Calculated properties

crystal; system; theory; remark; result
cation-deficient wurtzite Al0.75Sc0.25N with 4.17% of cation sites vacant to compensate Ge on 12.5% of cation sites; zero stress, one Al28Sc12Ge6N48 special quasirandom structure (SQS), single-domain; HSE; the same calculation in r2SCAN+rVV10 missed its lab check; "d33 13.2 pm/V; d31 -4.3 pm/V; d15 -2.7 pm/V; clamped-film piezoelectric coefficient d33,f along c 9.36 pm/V"
polar orthorhombic (Pca21) ZrO2 with N on 3.12% of the anion sites and compensating vacancies on 1.56% of the O sites; stress-free, Zr32O61N2 cell, single domain, axis 1 the long one and 3 along the polarization as counted from fluorite; r²SCAN; not checked against measurements; "d33 -1.0 pm/V; d31 -3.0 pm/V; d32 -2.9 pm/V; d15 -2.9 pm/V; d24 8.7 pm/V; clamped-film piezoelectric coefficient d33,f along c -2.80 pm/V"
Pca21-phase HfO2 in which Ce fills adjacent cation planes normal to b in turn, on 12.5% of the cation sites; stress-free Hf28Ce4O64 cell, monodomain, 1 = long axis, 3 = polarization direction with fluorite as the nonpolar reference; HSE; not checked against measurements; "d33 -2.6 pm/V; d31 -4.0 pm/V; d32 -1.0 pm/V; d15 -3.4 pm/V; d24 6.3 pm/V; clamped-film piezoelectric coefficient d33,f along c -4.06 pm/V"
wurtzite AlN co-doped with Be (8.33% of cation sites) and Hf (8.33% of cation sites); zero stress, one Al40Be4Hf4N48 special quasirandom structure (SQS), single-domain; HSE; the same calculation in r2SCAN+rVV10 missed its lab check; "d33 8.1 pm/V; d31 -3.3 pm/V; d15 -2.4 pm/V; clamped-film piezoelectric coefficient d33,f along c 5.45 pm/V"
ZrO2:Al (Pca2₁, 18.8% cation-site substitution, 4.69% of O sites vacant for charge balance); fully relaxed (zero stress), one Zr26Al6O61 SQS realization, single ferroelectric domain, Voigt axes 1 ∥ long lattice vector and 3 ∥ P counted from fluorite; GGA-PBEsol; "not checked against measurements; the polar phase is strongly distorted; functionals disagree widely"; "d33 -2.1 pm/V; clamped-film piezoelectric coefficient d33,f along c -3.17 pm/V"
cation-deficient wurtzite Zn0.67Mg0.33O with 4.17% of cation sites vacant to compensate Y on 8.33% of cation sites; zero stress, one Zn26Mg16Y4O48 special quasirandom structure (SQS), single-domain; GGA-PBEsol; the same calculation in r2SCAN+rVV10 missed its lab check; "d33 22.2 pm/V; d31 -10.3 pm/V; d15 -14.4 pm/V; clamped-film piezoelectric coefficient d33,f along c 9.68 pm/V"
polar orthorhombic (Pca2_1) Hf0.5Zr0.5O2, La on 12.5% of cation sites, Ce on 6.25% of cation sites, compensating O vacancies on 3.12% of O sites; fully relaxed (zero stress), one Hf13Zr13La4Ce2O62 SQS realization, single ferroelectric domain, Voigt axes 1 ∥ long lattice vector and 3 ∥ P counted from fluorite; HSE; "not checked against measurements; the polar phase is strongly distorted"; "d33 -1.2 pm/V; d31 -2.2 pm/V; d32 -1.6 pm/V; d15 1.1 pm/V; d24 5.3 pm/V; clamped-film piezoelectric coefficient d33,f along c -2.33 pm/V"
polar orthorhombic (Pca21) Hf0.5Zr0.5O2 with Gd on 12.5% of the cation sites and compensating vacancies on 3.12% of the O sites; stress-free, one quasi-random Hf14Zr14Gd4O62 cell, single domain, axis 1 the long one and 3 along the polarization as counted from fluorite; r2SCAN+rVV10; not checked against measurements; "d33 -1.5 pm/V; d31 2.1 pm/V; d32 -3.4 pm/V; d15 3.9 pm/V; d24 9.9 pm/V; clamped-film piezoelectric coefficient d33,f along c -2.07 pm/V"
polar orthorhombic (Pca21) ZrO2 with Sc on 3.12% of the cation sites and V on 3.12% of the cation sites; stress-free, one quasi-random Zr30ScVO64 cell, single domain, axis 1 the long one and 3 along the polarization as counted from fluorite; r2SCAN+rVV10; not checked against measurements; "d33 -2.4 pm/V; d31 -4.8 pm/V; d32 -3.3 pm/V; d15 -5.1 pm/V; d24 8.9 pm/V; clamped-film piezoelectric coefficient d33,f along c -4.73 pm/V"
polar orthorhombic (Pca21) Hf0.5Zr0.5O2 with Y on 6.25% of the cation sites, Ge on 3.12% of the cation sites and compensating vacancies on 1.56% of the O sites; stress-free, one quasi-random Zr15Hf14Y2GeO63 cell, single domain, axis 1 the long one and 3 along the polarization as counted from fluorite; DFT-LDA; "not checked against measurements; functionals disagree widely"; "d33 -2.5 pm/V; clamped-film piezoelectric coefficient d33,f along c -3.42 pm/V"
wurtzite AlN co-doped with Ca (8.33% of cation sites) and Sn (8.33% of cation sites); zero stress, one Al40Ca4Sn4N48 special quasirandom structure (SQS), single-domain; DFT-LDA; the same calculation in r2SCAN+rVV10 missed its lab check; "d33 7.9 pm/V; d31 -3.4 pm/V; d15 -4.5 pm/V; clamped-film piezoelectric coefficient d33,f along c 5.37 pm/V"
Pca2₁ ZrO2 with Ba on 6.25% and W on 6.25% of the cation sites; fully relaxed (zero stress), one Zr28Ba2W2O64 SQS realization, single ferroelectric domain, Voigt axes 1 ∥ long lattice vector and 3 ∥ P counted from fluorite; r2SCAN+rVV10; "not checked against measurements; uncertain, as one strain is very soft; functionals disagree widely"; d33 -11.0 pm/V